formula, symmetry, method, rms vibrational amplitude of cadmium along a single axis at T = 298 K [Å], rms vibrational amplitude of germanium along a single axis at T = 298 K [Å], rms vibrational amplitude of arsenic along a single axis at T = 298 K [Å], rms vibrational amplitude of phosphorus along a single axis at T = 298 K [Å]
Cd2Ge2AsP3, C2, r2SCAN meta-GGA, 0.115, 0.087, 0.093, 0.092